First-principles data

| crystal | symmetry | system | theory | remark | result |
|---|---|---|---|---|---|
| amorphous InGaZnO₄ with a low mass density of 5.24 g cm⁻³ | - | hydroxyl's O at interstitial H (charge +1) | r2SCAN with half a core hole | such values missed their lab check; a learned potential made the glass; some sites aren't minima in HSE06; some sites include a lasting rearrangement of the glass | min E_centroid across 36 sites for O K-edge XAS (528–548 eV, 1 eV broadening, calibrated on the measured ZnO peak) 539.51 eV; highest O K-edge XAS centroid among 36 sites (528–548 eV window, 1 eV broadening, aligned to the experimental peak of ZnO) 540.71 eV; 1σ spread of the O K-edge absorption centroid over 36 sites 0.27 eV; mean O K-edge absorption centroid energy of the 5 O atoms bonded to 1 Ga and 1 Zn (window 528–548 eV, broadening 1 eV, energy scale calibrated to the measured peak of ZnO) 540.20 eV; site-averaged O K-edge XANES centroid for O coordinated by 2 In (4 sites, range 528–548 eV, broadening 1 eV, aligned to the experimental ZnO peak) 539.91 eV; mean O K-edge absorption centroid energy of the 6 O atoms bonded to 2 In and 1 Zn (window 528–548 eV, broadening 1 eV, energy scale calibrated to the measured peak of ZnO) 539.73 eV |
| wurtzite AlN | - | (B(Al) + Mg(Al)) complex, charge 0, spin 1/2, about Cs symmetry, nucleus: Al with 4 N at 1.89 to 1.90 Å, 4.6 Å from the atom with the most spin, mean of 2 alike | r2SCAN on HSE06 geometries | the isotropic part lacks core polarization | ²⁷Al isotropic hyperfine coupling constant 4.38 MHz; b(²⁷Al) = (A∥ − A_iso)/2 1.25 MHz |
| Ru(acac)2(CO)2 adsorbed on Al-terminated RuAl(100) precovered with 4.3 C2H5 per nm² | - | 1.61 nm² cell, acac: acetylacetonate | rev-vdW-DF2 | - | adsorbate net charge from Bader charge analysis -2.66 e; adsorbate-induced work function change 0.20 eV; highest adsorbate normal-mode frequency (harmonic approximation) 3089 cm^-1 |
| gas-phase oxidative addition MoHCp(CO)2 + CH3OH → MoH2(CH3O)Cp(CO)2 | - | - | PBE0-D3(BJ)//ωB97X-D3(BJ) | the same calculation in ωB97M-V missed its lab check on transition metals' reaction enthalpies; a species has a lower, rearranged form | ΔH of reaction at 298 K -41.1 kJ mol⁻¹ |
| Ru(Me-amd)(CO)2 adsorbed on Ru(10-15) precovered with 17.7 Si per nm² | - | 1.69 nm² cell, Me-amd: N,N'-dimethylacetamidinate | rev-vdW-DF2 | the surface itself rearranges; the layer rearranges into a lower form than its reference; the layer is metastable | intra-adsorbate Ru–C bond length 1.91 Å; intra-adsorbate C–O bond length 1.16 Å |
| pristine Mo(110) slab | - | band of the antisymmetric deformation of CH3 bonded to N (2 modes per cell) at the reacting site after the step NMe2* → NMe* + CH3* (earlier: NMe2 is adsorbed alone), cell area 1.1 nm² | rev-vdW-DF2 | not checked against measurements; the product may have lower forms | IR intensity per cell from the dynamic dipole normal to the surface 0.0 km/mol |
| NNb | Fm3̄m, No. 225 | compressed along the [111] axis, cell otherwise free to relax | r2SCAN | in r2SCAN the structure is unstable, or nearly so, even before it's strained | length of the most stretched Nb–N bond at 0% compressive strain 2.206 Å; length of the most stretched Nb–N bond at 0.8% compressive strain 2.205 Å; length of the most stretched Nb–N bond at 2% compressive strain 2.203 Å; length of the most stretched Nb–N bond at 4% compressive strain 2.200 Å; length of the most stretched Nb–N bond at 6% compressive strain 2.197 Å; length of the most stretched Nb–N bond at 8% compressive strain 2.196 Å |
| substrate-free ZrO₂ film with a thickness of 8 cation layers, cut parallel to the (011) plane of the polar Pca21 crystal | - | 38 Å² surface cell with 1 × (3 O removed, 2 N substituted in) on each side, polar along [001] | r2SCAN on r2SCAN+rVV10 geometries | not checked against measurements | difference in vacuum energy level, positively poled face minus negatively poled face -0.56 eV |
| 4H-SiC | P63mc | Ga on Si's site next to interstitial O, 4H polytype, charge 0, spin 1/2, on the quasi-cubic site of Si, about Cs symmetry, nucleus: Si with 4 C at 1.81 to 1.88 Å, 1.81 Å from the atom with the most spin, mean of 2 alike | HSE06 | - | site spin magnetisation (Voronoi-cell integration) 0.008 electrons; spin-up minus spin-down s occupation in the atom's PAW sphere -0.004 electrons; p-orbital spin population in the atom's PAW sphere -0.011 electrons; integrated d spin density inside the atomic PAW sphere 0.012 electrons |
| amorphous InGaZnO_x (In/Ga/Zn molar ratio 1/3/2) | - | H atom (of a hydroxyl; nearest O at 0.965 and 2.18 Å; its O has Zn at 2.00 Å (which has 5 O), In at 2.26 Å (4 O)) at interstitial H (charge -1; as a hydroxyl; nearest metals Ga at 2.4 Å, Zn at 2.4 Å, In at 2.7 Å, Ga at 3.0 Å and Ga at 3.0 Å) | r2SCAN | such values missed their lab check, which had only other elements; a learned potential made the glass; metals trap two of the electrons, and in HSE06 such forms are almost never as stable as charge +1 | nuclear quadrupole coupling constant C_Q of ²H 0.301 MHz; asymmetry parameter η of the electric field gradient tensor 0.02 |
| glassy Ga₂O₃ | - | O atom (bonded to 3 Ga at 1.84 to 1.97 Å) (the higher in coupling of 2 such), sample 7, generated by quenching, no defect introduced | r2SCAN | such values missed their lab check; a learned potential made the glass | oxygen-17 quadrupolar coupling C_Q 5.71 MHz; asymmetry parameter η of the electric field gradient tensor 0.32 |
| the reaction Co(CH2CHCH2)(CO)3* → Co(CO)3* + CH2CHCH2* on Si-terminated CoSi2(111) precovered with 5.4 CH3 per nm² | - | 1.49 nm² cell | harmonic transition-state theory on optB88-vdW//rev-vdW-DF2 | the same calculation in rev-vdW-DF2 missed its lab check on clean surfaces' barriers; the surface itself rearranges; the barrier may be far too high, as the path may not begin at the reactant's lowest pose; a lower path may have been missed; may be too fast, as any rise to the separated fragments isn't counted | log₁₀ of the forward rate constant kf (s⁻¹) at 200 °C -4.5; log₁₀ of the forward rate constant kf (s⁻¹) at 300 °C -0.8; log₁₀ of the forward rate constant kf (s⁻¹) at 400 °C 1.7 |
| transition state for diffusion of H into the Si-terminated C49-TiSi2(021) surface | - | axes a < c < b, the most weakly bound atom of an adsorbed layer of 9.8 H atoms/nm² (8 per cell), with the others left on the surface, between its most stable site on the surface and that up to 2.37 Å deep | rev-vdW-DF2 | the real surface would probably be partly covered by its own adatoms | vibrational wavenumber of H in the frozen host (lower of two modes normal to the path) 1407 cm^-1; higher of the two H vibrational frequencies perpendicular to the path (host atoms fixed) 1594 cm^-1 |
| [Mg(C₂H₃O₂)(H₂O)₅]⁺(aq) = [Mg(C₂H₃O₂)(OH)(H₂O)₄](aq) + H⁺(aq) | - | ligand, in any protonation state: acetate | ωB97M-V/C-PCM//B3LYP-D4 with no outer waters and a literature proton hydration energy | the same calculation in ωB97M-V/SMD missed its lab check | −log Ka at 25 °C 13.4 |
| CHf | Fm3̄m, No. 225 | Al solute, Δμi ≤ 0 and vacancy E_f ≥ 0 as the only bounds on the rich limits, no limits from other compounds | optB86b-vdW on r2SCAN geometries | the same calculation in r2SCAN missed its lab check | activation energy for C-vacancy-mediated diffusion at equilibrium under Hf-rich conditions, referenced to the most stable site 3.07 eV; C-rich equilibrium activation enthalpy of diffusion via V_C, with its most stable site as the zero of energy 7.32 eV |
| ZnO:V (P6₃mc) with [V] = 5.9×10²⁰ cm⁻³ (1.39% of Zn sites) | - | neutral dopants arranged periodically, fixed undoped r2SCAN cell, without spin-orbit interaction | r2SCAN | not checked against measurements | EV(doped) − EV(undoped) with the host cores aligned -0.027 eV; retained spectral weight at the valence band maximum (VBM) 95 %; V share of the VB edge 0.1 %; minority-minus-majority spin splitting of the valence band maximum (VBM) 0.002 eV; ΔEC on doping (host-core aligned) -0.001 eV; spectral weight retained by the conduction band edge 100 % |